CdIn2HfO6 in P-6m2 by PBE → density of electronic states g(E) within roughly 0.2 eV on either side of the Fermi level 0.111 states/eV per atom